Calculated properties

Calculations on an O atom (bonded to 1 In, 1 Ga and 2 Zn; 2.72 Å from the defect) at interstitial H (charge -1; as a hydroxyl; nearest metals Zn at 2.3 Å, Zn at 2.5 Å, Zn at 2.6 Å, In at 2.7 Å and Ga at 3.3 Å) in amorphous InGaZnO<sub>4</sub> (a-InGaZnO<sub>4</sub>) with LAK on r2SCAN geometries (remark: such values missed their lab check; a learned potential made the glass; it may ionize in a larger cell; metals trap two of the electrons, and in HSE06 such forms are almost never as stable as charge +1) yield a quadrupole coupling C_Q of ¹⁷O of 1.86 MHz.